{"formula": "Co2In2Ge", "sg": "P-3m1, #164", "xc": "optB88-vdW", "formation energy [eV/atom]": -0.02}